First-principles data

Task: estimate the r2SCAN+rVV10 result for a 5-atom Ag cluster on α-cristobalite SiO2(101) with 2.4 OSiMe3 and 2.4 OH per nm² (lowest heaped or upright form) (remark: may include a change of the surface itself; an atom lies within the surface).
Answer: closest Ag···Ag contact within the cluster 2.65 Å, shortest adsorbate–O(surface) distance 2.47 Å, overall charge state of the cluster from Bader charge analysis 0.06 e, Hirshfeld net spin population N↑ − N↓ of the cluster 0.8 Bohr magnetons and metal–support adhesion energy of the whole cluster, with the free cluster held in its adsorbed shape (positive if bound) 1.28 eV

Q: What does PBE0-D3(BJ) on r2SCAN+rVV10 geometries give for the reaction Si-CH3 + H2S → Si-SH + CH4 of one molecule with one Si-CH3 bond in amorphous carbon-doped silicon oxide (SiCOH) with a methyl/Si molar ratio of unity (represented by Si22C22O33H66) (for one 1.85 Å Si–C bond selected for low product energy, attacked Si coordinated by 2 O and 2 C, leaving C by 3 H and 1 Si, at 111°, 111° and 112° to the breaking bond) (remark: the same calculation in r2SCAN+rVV10 missed its lab check on reaction energies; the glass is a bond-switching model)?
A: The ΔE_rxn (vs. free molecule + empty glass, by-product removed to the gas phase, negative = favourable) is -0.80 eV.

Q: What does r2SCAN+rVV10 give for Sn-substituted ZrO2 (monoclinic, P21/c) with a Sn cation fraction of 6.25% (coherent with the (111) plane of the polar phase at 0% biaxial strain, in its own most stable orientation, one SQS supercell (Zr30Sn2O64)) (remark: not checked against measurements; the monoclinic phase is strongly distorted)?
A: The total energy relative to the ferroelectric orthorhombic (Pca2_1) film is 31.1 meV per formula unit.

Task: estimate the r2SCAN+rVV10 result for an N atom (bonded to H, and to 3 Mo of the surface) of intact adsorbed NH on clean Mo(110) surface (areal coverage of 0.89 per square nanometer).
Answer: d_N-H 1.02 Å, min. N-Mo bond length (to surface) 2.08 Å, longest N–Mo bond length to the surface 2.12 Å and z coordinate relative to the highest non-hydrogen atom of the slab without adsorbate 1.3 Å

Q: What does HSE06 on r2SCAN geometries give for an O atom (bonded to 1 In and 3 Zn; 3.64 Å from the defect) at interstitial H (charge -1; as H on metal; nearest metals Zn at 1.8 Å, In at 2.0 Å, In at 2.1 Å, Zn at 2.9 Å and Zn at 2.9 Å) in amorphous In-Zn-O with In:Zn = 1:2 (remark: such values missed their lab check; a learned potential made the glass; usually not the lowest form at this charge; includes a lasting rearrangement of the glass; the sign means little, as η is near 1)?
A: The electric quadrupole coupling constant C_Q of the O-17 nucleus is 2.27 MHz.

Task: estimate the HSE result for a Hf dopant on a La site paired with a Sr dopant on a La site in hexagonal La2O3 in P-3m1 (ground-state configuration in each charge state) (remark: unreliable, as a carrier is only weakly bound; depends on the cell's size; not checked against measurements).
Answer: ΔE_f (q = -2, E_F = E_VBM) at a hydrostatic volume change ΔV/V_0 = -1.5% 70 meV, ΔE_f (q = -2, E_F = E_VBM) at a hydrostatic volume change ΔV/V_0 = +1.5% -101 meV, strain-induced shift in formation energy under -2% in-plane biaxial strain on (001), q = -2, E_F = E_VBM -103 meV, strain-induced shift in formation energy under +2% in-plane biaxial strain on (001), q = -2, E_F = E_VBM -294 meV, formation enthalpy change of the defect in charge state -2 with uniaxial loading along [100] to -1% strain, preferred orientation, Fermi energy at the valence-band edge -77 meV and formation enthalpy change of the defect in charge state -2 with uniaxial loading along [100] to +1% strain, preferred orientation, Fermi energy at the valence-band edge -47 meV

Q: What does HSE give for an O vacancy with added F near the interface of SiO2 on Si(001) (model 3) (0.3 Å into the Si from interface 1) (remark: one site in one model; not checked against measurements)?
A: The passivation reaction energy referenced to molecular F2 (E_F at Si mid-gap, negative = exothermic) is -3.83 eV and the passivation reaction energy ΔE_r (products minus reactants, HF source, 1/2 H2 by-product, E_F at mid-gap of Si) is -0.92 eV.

Q: What does r²SCAN give for an O atom (bonded to 1 In, 1 Ga and 1 Zn; 3.29 Å from the defect) at interstitial H (charge -1; as H on metal; nearest metals Zn at 1.7 Å, Zn at 1.7 Å, Ga at 2.6 Å, Ga at 3.1 Å and In at 3.3 Å) in amorphous In-Ga-Zn-O (In:Ga:Zn = 1:4:1) (remark: not checked against measurements; a learned potential made the glass; usually not the lowest form at this charge; without the cell's charged background, about 0.2 eV higher per unit of positive charge; with the core hole its sign may differ)?
A: The initial-state oxygen 1s core-electron binding energy minus its mean value in the film without defects is -0.10 eV and the initial-state O 1s core-level binding energy shift relative to the same atom in the defect-free structure is -0.08 eV.

Task: estimate the LAK ΔSCF on r2SCAN geometries result for a Ga atom (neighbours O at 1.79, 1.85, 1.86 and 1.94 Å; nearest metal Zn at 3.01 Å) in amorphous Ga-Zn oxide (Ga:Zn = 1:1) (defect-free, quenched sample 6) (remark: not checked against measurements; a learned potential made the glass).
Answer: Ga 2p BE shift vs. mean Ga BE of the defect-free film -0.05 eV

Task: estimate the RPBE//rev-vdW-DF2 result for the reaction ScCp3* → Sc(cyclo[CCHCHCHCH])Cp2* + H* on Al/Sc-terminated Al3Sc(111) precovered with 2.5 CH3CH(CH2)CH3 per nm² (periodic surface cell of 2.03 square nanometres) (remark: any barrier to entering the layer is left out).
Answer: transition-state level on the energy profile, with the gas-phase reactant as zero 1.70 eV

Task: estimate the r2SCAN+rVV10 with PBEsol's Born charges and ε∞ result for Ba-doped rock-salt SrO (2 Ba replacing Sr in 16 formula units) (one quasi-random cell, stress-free, space group Fmmm, pseudocubic axes a ≤ b ≤ c, single domain at 0 K and fixed strain) (remark: not checked against measurements).
Answer: relative permittivity ε_r in the c direction from the D–E chord between ±1 MV/cm 20.4, P_ind along c (E = 1 MV/cm) 1.72 μC/cm² and energy storage density at 1 MV/cm along c 0.87 J/cm³

Task: estimate the HSE06 on r2SCAN geometries result for an In atom (neighbours O at 2.12, 2.26 and 2.49 Å; H at 1.88 Å; nearest metal Ga at 2.87 Å; 1.88 Å from the defect) with the most spin in its sphere at an O vacancy with one H 2.7 Å away (charge 0; as H on metal; the missing O was bonded to 1 In, 1 Ga and 1 Zn; the metals nearest to the vacant site are In at 2.0 Å, Zn at 2.1 Å, Zn at 2.3 Å, Zn at 3.1 Å and In at 3.2 Å) in InGaZnO4 (amorphous) (remark: not checked against measurements; a learned potential made the glass; the structure isn't a minimum in HSE06; it may ionize in a larger cell; this method's Ga and In couplings were 30 to 70% too small in two measured radicals; the isotropic part lacks core polarization; this form is never the stable one in HSE06).
Answer: isotropic hyperfine parameter a for In-115 5292 MHz, weakest principal hyperfine coupling to the indium-115 nucleus 5220 MHz, principal hyperfine parameter A_ii of ¹¹⁵In (second largest in magnitude) 5227 MHz and principal value of A(¹¹⁵In) with the largest magnitude 5427 MHz